Calculations on SrGe₂O₅ (Cmce, orthorhombic) with HSE06 yield a minimum vertical separation between the two lowest conduction bands near the CBM (HSE06, up to 5 eV) of 0.76 eV. Calculations on zircon-type yttrium vanadate with HSE06 yield a minimum vertical separation between the two lowest conduction bands near the CBM (HSE06, up to 5 eV) of 0.76 eV. Calculations on Sr2ZnMoO6 (I4/m) with HSE06 yield a minimum vertical separation between the two lowest conduction bands near the CBM (HSE06, up to 5 eV) of 0.52 eV. With HSE06, we obtain for TlY₃O₆ (thallium yttrium oxide) (Ia3̄, cubic) (carriers: electrons) a minimum vertical separation between the two lowest conduction bands near the CBM (HSE06, up to 5 eV) of 2.08 eV. With HSE06, we obtain for ZnGa₂GeN₄ (I4̄2m, tetragonal) a minimum vertical separation between the two lowest conduction bands near the CBM (HSE06, up to 5 eV) of 1.38 eV. With HSE06, we obtain for In2Ga4O9 (P-3c1) a minimum vertical separation between the two lowest conduction bands near the CBM (HSE06, up to 5 eV) of 1.43 eV. Calculations on pseudobrookite-type Sc₂TiO₅ with HSE06 yield a minimum vertical separation between the two lowest conduction bands near the CBM (HSE06, up to 5 eV) of 0.00 eV. Calculations on Sc₂In₄O₉ (scandium indium oxide) (P3̄c1, trigonal) with HSE06 yield a minimum vertical separation between the two lowest conduction bands near the CBM (HSE06, up to 5 eV) of 0.84 eV. With HSE06, we obtain for MgCd2ZnTe4 (I-4) (carriers: electrons) a minimum vertical separation between the two lowest conduction bands near the CBM (HSE06, up to 5 eV) of 1.20 eV. Calculations on Cd2GeO4 (Pnma) with HSE06 yield a minimum vertical separation between the two lowest conduction bands near the CBM (HSE06, up to 5 eV) of 1.69 eV. With HSE06, we obtain for LuGaO3 (P63cm) a minimum vertical separation between the two lowest conduction bands near the CBM (HSE06, up to 5 eV) of 1.13 eV. Calculations on ZrOSe (P2₁3, cubic) with HSE06 yield a minimum vertical separation between the two lowest conduction bands near the CBM (HSE06, up to 5 eV) of 0.01 eV. Calculations on TiSnO₄ (titanium tin oxide) (Cmmm, orthorhombic) with HSE06 yield a minimum vertical separation between the two lowest conduction bands near the CBM (HSE06, up to 5 eV) of 1.17 eV. Calculations on SmAgO₂ (samarium silver oxide) (R3̄m, rhombohedral) with HSE06 (remark: without spin-orbit coupling) yield a minimum vertical separation between the two lowest conduction bands near the CBM (HSE06, up to 5 eV) of 2.95 eV. With HSE06, we obtain for thortveitite-type Sc2Ge2O7 (C2/m) a minimum vertical separation between the two lowest conduction bands near the CBM (HSE06, up to 5 eV) of 0.54 eV. Calculations on sinhalite (MgAlBO₄) with HSE06 yield a minimum vertical separation between the two lowest conduction bands near the CBM (HSE06, up to 5 eV) of 1.52 eV. With HSE06, we obtain for BiInTeO₆ (P3̄1c, trigonal) a minimum vertical separation between the two lowest conduction bands near the CBM (HSE06, up to 5 eV) of 1.10 eV. Calculations on Y₃GaO₆ (yttrium gallium oxide) (Cmc2₁, orthorhombic) with HSE06 yield a minimum vertical separation between the two lowest conduction bands near the CBM (HSE06, up to 5 eV) of 0.93 eV. Calculations on petedunnite (CaZnSi2O6) (C2/c) with HSE06 yield a minimum vertical separation between the two lowest conduction bands near the CBM (HSE06, up to 5 eV) of 2.48 eV. Calculations on double perovskite Sr₂YSbO₆ with HSE06 yield a minimum vertical separation between the two lowest conduction bands near the CBM (HSE06, up to 5 eV) of 0.20 eV. With HSE06, we obtain for Pr₃GaO₆ (praseodymium gallium oxide) (Cmc2₁, orthorhombic) (remark: without spin-orbit coupling) a minimum vertical separation between the two lowest conduction bands near the CBM (HSE06, up to 5 eV) of 0.75 eV. With HSE06, we obtain for YGaN₂ (yttrium gallium nitride) (Pna2₁, orthorhombic) a minimum vertical separation between the two lowest conduction bands near the CBM (HSE06, up to 5 eV) of 0.37 eV.